| Formula | System | Method | Remark | Quadrupole coupling eQVzz/h of ⁹¹Zr [MHz] | Net spin on the atom (in its Voronoi cell) [electrons] |
|---|---|---|---|---|---|
| monoclinic ZrO2 | Si_Zr–Ti_Zr complex, charge +1, spin 1/2, about C1 symmetry, nucleus: Zr with 7 O at 2.02 to 2.46 Å, 2.12 Å from the atom with the most spin | r²SCAN on HSE06 geometries | a lower, rearranged state exists | 37.5 | -0.014 |